DFT results

1. ZrMn6Ge5Sb (P-6m2): r2SCAN meta-GGA Mn quadrupolar coupling magnitude 33.8 MHz, highest NQR transition frequency for Mn 10.0 MHz, electric field gradient (EFG) Vzz at antimony nuclei -23.8 ×10²¹ V/m², asymmetry parameter η of the Sb EFG tensor 0.00, Sb quadrupolar coupling magnitude 313 MHz, highest NQR transition frequency for Sb 93.8 MHz
2. Hf2ZrSe6 (C2/m): r²SCAN+rVV10 shear modulus of elasticity 17.9 GPa, Young's modulus 45.5 GPa, lateral contraction ratio ν 0.27, density 6.54 g/cc, modulus of hydrostatic compression 26.8 GPa, universal anisotropy factor AU 10
3. UCoP2 (P4/nmm): r2SCAN meta-GGA unscreened plasma frequency 3.26 eV, root-mean-square Fermi velocity 3.31 ×10⁵ m/s, ρ0λ product 23.0 ×10⁻¹⁶ Ω m², ωp,min 1.29 eV, maximum Drude plasma frequency 3.89 eV, product of bulk resistivity and mean free path (ρ0λ) along the optimal axis 17.8 ×10⁻¹⁶ Ω m²
4. Ba2Ni2Sb2N (C2/m): r2SCAN meta-GGA d ln μ/d ln V of the magnetic moment μ 3.32, modulus of hydrostatic compression 49.9 GPa
5. Sr2IrPtN (P4/mmm): HSE06 hybrid DFT calculated bandgap 0.00 eV
6. LuPd2Ge (Pnma): r2SCAN meta-GGA PDOS(EF) of lutetium 5d orbitals per eV per atom of Lu 0.33, PDOS(EF) of lutetium 4f orbitals per eV per atom of Lu 0.001, PDOS(EF) of palladium 4d orbitals per eV per atom of Pd 0.14, PDOS(EF) of germanium 4s orbitals per eV per atom of Ge 0.016, PDOS(EF) of germanium 4p orbitals per eV per atom of Ge 0.31
7. K4Cu8Te11 (C2/m): r²SCAN+rVV10 occupation n_3p per K atom 6.0, mean energy of the filled potassium 3p states measured from the Fermi level -14.76 eV, occupation n_3d per Cu atom 9.8, mean energy of the filled copper 3d states measured from the Fermi level -2.88 eV, occupation n_5s per Te atom 1.8, mean energy of the filled tellurium 5s states measured from the Fermi level -11.78 eV
8. CsCl-type LaTl: r2SCAN meta-GGA Fermi-level DOS including spin-orbit effects 0.78 per eV per atom
9. C10H10Br2N2O3 (P-1): r²SCAN+rVV10 occupation n_2p per C atom 2.6, occupied C 2p band center relative to the valence band maximum -5.74 eV, occupation n_1s per H atom 0.6, occupied H 1s band center relative to the valence band maximum -5.95 eV, occupation n_2p per O atom 4.5, occupied O 2p band center relative to the valence band maximum -4.08 eV
10. CoV2S4 (C2/m): r2SCAN meta-GGA V quadrupolar coupling magnitude 3.16 MHz, highest NQR transition frequency for V 0.631 MHz
11. YMgCu (Pnma): r2SCAN meta-GGA volume per atom 21.1 Å3/atom
12. LaGa3(BO3)4 (R32): r²SCAN+SOC Eg (r2SCAN+SOC) 5.19 eV
13. Hf8RhCu3 (P4/mmm): r2SCAN meta-GGA unscreened plasma frequency 3.31 eV, root-mean-square Fermi velocity 4.21 ×10⁵ m/s, ρ0λ product 19.8 ×10⁻¹⁶ Ω m², ωp,min 1.80 eV, maximum Drude plasma frequency 3.85 eV, product of bulk resistivity and mean free path (ρ0λ) along the optimal axis 14.6 ×10⁻¹⁶ Ω m²
14. CoPS (Pca21): r2SCAN meta-GGA elastic modulus c44 117 GPa, elastic modulus c55 116 GPa, elastic modulus c66 118 GPa
15. Na2Tl2B10O17 (C2/c): r2SCAN meta-GGA Pugh's ratio B/G 1.12, longitudinal sound velocity vL 3.79 km/s, transverse wave speed cT 2.42 km/s, Debye velocity 2.66 km/s, T_Debye 346 K, κ_min 0.92 W/m·K
16. TlCu2TeCl8 (P-1): r²SCAN+rVV10 average electron effective mass 2.30 mₑ